DFT (r2SCAN) predicts that Cu substituting for Co at the B20 CoSi(001)/O-terminated α-quartz SiO2(0001) coincidence interface (solute replacing Co, d = 1.4 Å from the interface plane, solute density 1/1.54 nm⁻², coincidence cell 8:7, twist 0°, ε(SiO2) = 2.9%, 1.8%) (remark: not checked against measurements; an idealized interface, with no sites tried inside the SiO2; the partner has distorted; r2SCAN probably overstates its magnetism; the host has moments that may be an artifact; the interface was relaxed in a higher electronic state) has an energy change on moving the solute from a substitutional site in bulk CoSi to the segregation site of -1.13 eV. DFT (PBEsol) gives Ru substituting for Co at the coincidence interface of B20 CoSi(001) with Ti-terminated TiN(111) (one solute atom per 1.15 nm², matched at 6:15 surface cells, rotated by 0°, TiN strained by 1.5% and -2.4%) (remark: not checked against measurements; an idealized interface, with no sites tried inside the TiN; the interface was relaxed in a higher electronic state) a min E_seg vs. substitutional solute in bulk CoSi (E_seg < 0: segregation favored) of -0.80 eV. RPBE predicts that substitutional C on the Si sublattice at the B20 CoSi(001)/Ta-terminated WC-type TaN(0001) coincidence interface (1.54 nm² of interface per solute atom, surface cell ratio 8:21, relative rotation 0°, residual TaN strain -0.5% / -1.5%) (remark: not checked against measurements; an idealized interface, with no sites tried inside the TaN; the interface was relaxed in a higher electronic state; the solute relaxes over 1 Å off that site) has a min E_seg vs. substitutional solute in bulk CoSi (E_seg < 0: segregation favored) of -2.34 eV.